Q: What does HSE06 hybrid DFT give for an O vacancy with 2 La in place of 2 Hf beside it near the interface of amorphous HfO2 on amorphous In2O3 (1.0 Å into the amorphous HfO2 from interface 1) (remark: one site in one model)?
A: The net spin magnetic moment in charge state 0 is 0.00 μ_B.

Q: What does HSE06 hybrid DFT give for substitutional Br on the S site in freestanding 2H-MoS₂ monolayer (remark: such sites, shapes and spins missed their lab check)?
A: The spin magnetic moment per supercell, charge state +1 is 0.0 μ_B, the separation between the Br atom and its closest neighbour, Mo, for q = +1 is 2.58 Å, the Bader (QTAIM) charge of the Br atom, q = +1 is -0.35 e, the spin magnetic moment per supercell, charge state 0 is 1 μ_B, the separation between the Br atom and its closest neighbour, Mo, for q = 0 is 2.61 Å and the Bader (QTAIM) charge of the Br atom, q = 0 is -0.41 e.

Q: What does HSE06 hybrid DFT give for interstitial H atom in the vicinity of the a-Al₂O₃/a-SiO₂ interface (0.3 Å into the amorphous SiO2 from interface 2, bonded to 1 O at charge +1, bonded to 1 Al at charge -1) (remark: one site in one model)?
A: The net spin magnetic moment in charge state +1 is 0.00 μ_B, the d(H–O), shortest bond of the H atom, q = +1 is 0.998 Å and the IAO charge of the H atom, charge state +1 is 0.40 e.

Q: What does HSE06 hybrid DFT give for substitutional As on the S site in freestanding 2H-WS₂ monolayer (remark: the spin is unsure; such sites, shapes and spins missed their lab check)?
A: The spin magnetic moment per supercell, charge state +1 is 2 μ_B.

Q: What does rev-vdW-DF2 on r²SCAN+rVV10 geometries give for a single Ar atom on a freestanding h-BN monolayer with one B vacancy (at the transition state for passing through)?
A: The total spin moment Ms is 1 μ_B, the size of the largest atomic moment that opposes the main one (in its PAW sphere) is 0.48 μB and the size of the largest atomic moment (in its PAW sphere) is 0.54 μB.

Task: estimate the HSE06 hybrid DFT result for interstitial H atom in the vicinity of the a-HfO₂/a-In₃GaZn₂O₈ interface (0.1 Å into the amorphous HfO2 from interface 2, bonded to 1 O at charge +1, bonded to 1 Hf + 1 In at charge -1) (remark: one site in one model; its depth differs with its charge).
Answer: net spin magnetic moment in charge state -1 0.00 μ_B, d(H–In), shortest bond of the H atom, q = -1 1.741 Å and IAO charge of the H atom, charge state -1 -0.19 e

Q: What does HSE06 hybrid DFT give for an O vacancy near the interface of HfO2/SiO2 on Si(110) (0.9 Å into the amorphous HfO2 from interface 2, the first interface of SiO2 with HfO2, at a site bonded to 3 Hf) (remark: one site in one model)?
A: The net spin magnetic moment in charge state +2 is 0.00 μ_B and the minimum Hf–Hf distance across the vacancy (q = +2) is 3.66 Å.

Q: What does HSE06 hybrid DFT give for substrate-free 1L h-BN with one adsorbed Al atom (remark: the spin is unsure; such sites, shapes and spins missed their lab check)?
A: The spin magnetic moment per supercell, charge state -1 is 0.0 μ_B.

Q: What does HSE06 hybrid DFT give for interstitial H near the Si₄O₅N₂/Si(001) interface (1.9 Å into the amorphous Si4O5N2 from interface 2, bonded to 1 N at charge +1, bonded to 1 Si at charge -1) (remark: one site in one model; its depth differs with its charge)?
A: The net spin magnetic moment in charge state -1 is 0.00 μ_B, the d(H–Si), shortest bond of the H atom, q = -1 is 1.62 Å and the IAO charge of the H atom, charge state -1 is -0.25 e.

Q: What does HSE06 hybrid DFT give for O-for-Se substitution in a freestanding 1T-phase PtSe₂ monolayer (remark: such sites, shapes and spins missed their lab check)?
A: The spin magnetic moment per supercell, charge state 0 is 0.0 μ_B, the separation between the O atom and its closest neighbour, Pt, for q = 0 is 2.16 Å, the Bader (QTAIM) charge of the O atom, q = 0 is -0.91 e, the spin magnetic moment per supercell, charge state -1 is 1 μ_B, the separation between the O atom and its closest neighbour, Pt, for q = -1 is 2.19 Å and the Bader (QTAIM) charge of the O atom, q = -1 is -0.89 e.

Task: estimate the HSE06 hybrid DFT result for interstitial H near the interface of amorphous Al2O3 on amorphous In3GaZn2O8 (3.3 Å into the amorphous In3GaZn2O8 from interface 2, bonded to 1 O at charge +1, bonded to 1 In + 1 Zn at charge -1) (remark: one site in one model).
Answer: net spin magnetic moment in charge state +1 0.00 μ_B, d(H–O), shortest bond of the H atom, q = +1 0.962 Å and IAO charge of the H atom, charge state +1 0.37 e

Task: estimate the HSE06+D3(BJ) result for an O dangling bond (backed by two Hf) with added H near the interface of amorphous HfO2 on monolayer WSe2 (1.1 Å into the amorphous HfO2 from interface 1) (remark: one site in one model).
Answer: net spin magnetic moment in charge state 0 0.00 μ_B

Task: estimate the HSE06 hybrid DFT result for interstitial H near the SiO₂/Si₀.₇₅Ge₀.₂₅(001) interface, with Si₀.₇₅Ge₀.₂₅ strained to match Si (5.4 Å into the amorphous SiO2 from interface 1, bonded to 1 O at charge +1, bonded to 1 Si at charge -1) (remark: one site in one model; its depth differs with its charge).
Answer: net spin magnetic moment in charge state -1 0.00 μ_B, d(H–Si), shortest bond of the H atom, q = -1 1.515 Å and IAO charge of the H atom, charge state -1 -0.27 e

Q: What does HSE06 hybrid DFT give for a Ge dangling bond (backed by three Ge) with added F near the interface of nitrided GeO2 on Ge(001) (0.9 Å into the Ge from interface 1) (remark: one site in one model)?
A: The net spin magnetic moment in charge state 0 is 0.00 μ_B, the d(F–Ge), shortest bond of the F atom, q = 0 is 1.754 Å and the IAO charge of the F atom, charge state 0 is -0.52 e.

Q: What does HSE06 hybrid DFT give for a vacancy on an outer site of N in free-standing monolayer WSi2N4 (remark: such sites, shapes and spins missed their lab check)?
A: The spin magnetic moment per supercell, charge state +1 is 0.0 μ_B, the spin magnetic moment per supercell, charge state 0 is 1 μ_B and the spin magnetic moment per supercell, charge state -1 is 0.0 μ_B.

Task: estimate the HSE06 hybrid DFT result for interstitial O atom in the vicinity of the a-HfO₂/a-InGaZnO₄ interface (3.9 Å into the amorphous HfO2 from interface 1, bonded to 3 Hf + 1 O at charge +2, bonded to 3 Hf at charge -2) (remark: one site in one model; the defect moves or rebonds away from this site; its depth differs with its charge).
Answer: net spin magnetic moment in charge state -2 0.00 μ_B, d(O–Hf), shortest bond of the O atom, q = -2 2.03 Å and IAO charge of the O atom, charge state -2 -0.77 e